{"compound": "cubic ScZr3O", "space_group": "Pm-3m", "method": "DFT (r2SCAN)", "density ρ [g cm⁻³]": 5.90, "formation energy with respect to competing phases [meV atom⁻¹]": 147, "energy of cohesion [eV atom⁻¹]": 5.94, "N(EF) [per eV per atom]": 1.02}
{"compound": "triclinic LaBe3H9", "space_group": "P1", "method": "DFT (r2SCAN)", "magnetic moment per atom [μB/atom]": 0.0}
{"compound": "monoclinic ZrO2", "method": "DFT (r2SCAN)", "magnetic moment per atom [μB/atom]": 0.0}
{"compound": "La2O3", "space_group": "R-3m", "method": "DFT (r2SCAN)", "shear modulus G [GPa]": 36, "E-modulus [GPa]": 98}
{"compound": "hexagonal AlTaN2", "space_group": "P63/mmc", "method": "DFT (r2SCAN)", "density ρ [g cm⁻³]": 10.34, "formation energy with respect to competing phases [meV atom⁻¹]": 102, "energy of cohesion [eV atom⁻¹]": 6.67, "N(EF) [per eV per atom]": 0.01}
{"compound": "cubic Zr7WN8", "space_group": "Fm-3m", "method": "DFT (r2SCAN)", "N(EF) [per eV per atom]": 0.37}
{"compound": "triclinic ordered Na0.5Li2.5NbSi4O12", "space_group": "P1", "method": "hybrid DFT (HSE06)", "calculated bandgap [eV]": 5.9}
{"compound": "orthorhombic AgCuWS4", "space_group": "I222", "method": "DFT (r2SCAN)", "shear modulus G [GPa]": 13, "E-modulus [GPa]": 33}
{"compound": "WMoB2", "space_group": "I41md", "method": "DFT (r2SCAN)", "V/N [A^3/atom]": 10}
{"compound": "Cu4Mg3TeO8", "space_group": "R-3m", "method": "hybrid DFT (HSE06)", "calculated bandgap [eV]": 1.6}
{"compound": "orthorhombic CaAlBO4", "space_group": "Pnma", "method": "hybrid DFT (HSE06)", "calculated direct band gap [eV]": 7.12}
{"compound": "monoclinic Y4Mg3Si2", "space_group": "P2/m", "method": "a learned potential, on a structure that the potential relaxed and DFT didn't", "mean atomic volume of the structure optimised with a machine-learned potential and not with DFT [A^3/atom]": 24.58, "ΔEf with both energy and relaxation from an ML potential instead of DFT [eV atom⁻¹]": -0.326, "ΔE_MLIP vs. competing phases (MLIP-relaxed, not DFT-relaxed) [meV atom⁻¹]": 170}
{"compound": "tetragonal BaPdGa6", "space_group": "P4/mmm", "system": "(100) surface", "method": "r²SCAN+rVV10", "surface formation energy [J/m²]": 1.0}
{"compound": "tetragonal Th2O3Te", "space_group": "P4/nmm", "system": "compare: mixture", "method": "DFT (LDA)", "V0 (LDA) [A^3/atom]": 17.35, "LDA formation energy [eV atom⁻¹]": -3.535}
{"compound": "YAgO2", "space_group": "R-3m", "method": "DFT (r2SCAN)", "remark": "no self-trapped carrier was found", "self-trapping energy for holes [eV]": 0.00}
{"compound": "ScCu24Al7", "space_group": "Pm-3m", "method": "DFT (r2SCAN)", "V/N [A^3/atom]": 12}
{"compound": "orthorhombic Cr2CoB2", "space_group": "Immm", "system": "(211) surface", "method": "RPBE", "RPBE adsorption energy of H [eV]": -0.58, "RPBE adsorption energy of N [eV]": -0.83, "RPBE adsorption energy difference E_ads(H) − E_ads(N) [eV]": 0.25}
{"compound": "hexagonal Rb3Nd3SeS5", "space_group": "P63", "system": "(0001) surface", "method": "DFT (r2SCAN)", "surface formation energy [J/m²]": 0.4}
{"compound": "cubic Tb4Ga13", "space_group": "Im-3m", "system": "compare: mixture", "method": "BEEF-vdW", "E_f (BEEF-vdW) [eV atom⁻¹]": -0.462, "formation energy uncertainty from the BEEF-vdW ensemble [eV atom⁻¹]": 0.093, "uncertainty in the energy above the competing-phase mixture [meV atom⁻¹]": 10, "ensemble fraction with E < E(competing-phase mixture) [%]": 0.00}
{"compound": "orthorhombic AgAlTeSe", "space_group": "I212121", "system": "arsenic atom occupying a selenium lattice site", "method": "r²SCAN+rVV10, against HSE06's band edges", "acceptor ionization energy [eV]": 1.01, "deepest defect transition level, from the nearer of the VBM and CBM [eV]": 1.01}
{"compound": "trigonal K2Pt2In", "space_group": "P-3m1", "method": "r²SCAN+rVV10", "bulk modulus B [GPa]": 20}
{"compound": "orthorhombic HgBe2Te3", "space_group": "Pmn21", "method": "r²SCAN+rVV10", "E_f [eV atom⁻¹]": -0.3}
{"compound": "triclinic ordered CoSe0.375S1.625", "space_group": "P1", "method": "DFT (r2SCAN)", "shear modulus G [GPa]": 63, "E-modulus [GPa]": 160}
{"compound": "tetragonal SiC", "space_group": "P42/mnm", "method": "DFT (r2SCAN)", "density ρ [g cm⁻³]": 3.10, "formation energy with respect to competing phases [meV atom⁻¹]": 84, "energy of cohesion [eV atom⁻¹]": 6.35, "expt.": "SiC (6H, P63mc): density 3.22 g/cm³ (ceramic, commercial pressure-densified, proprietary additives); SiC (phase not stated): cohesive energy 295 kcal/mol, or 6.4 eV per atom"}
{"compound": "Li4Zn2GaSbSe2S6", "space_group": "C2", "method": "DFT (r2SCAN)", "magnetic moment per atom [μB/atom]": 0.0}
{"compound": "monoclinic CsGaTeS", "space_group": "Cc", "method": "DFT (r2SCAN)", "E_f [eV atom⁻¹]": -1.0}
{"compound": "rhombohedral Ag3Ir4O14", "space_group": "R-3m", "method": "DFT (r2SCAN)", "magnetic moment per atom [μB/atom]": 0.0}
{"compound": "monoclinic Ag3SbO4", "space_group": "P2/c", "method": "DFT (r2SCAN)", "magnetic moment per atom [μB/atom]": 0.0}
{"compound": "KNb4Si8N16", "space_group": "P-6m2", "method": "DFT (r2SCAN)", "shear modulus G [GPa]": 51, "E-modulus [GPa]": 129}
{"compound": "MoC", "space_group": "I41md", "system": "(112) surface", "method": "DFT (r2SCAN)", "surface formation energy [J/m²]": 3.6}
{"compound": "tetragonal TcPt4", "space_group": "I4/m", "method": "DFT (r2SCAN)", "magnetic moment per atom [μB/atom]": 0.0}
{"compound": "monoclinic KBiO2", "space_group": "C2/c", "system": "against: water", "method": "G₀W₀@r²SCAN", "calculated G₀W₀ quasiparticle band gap [eV]": 3.44}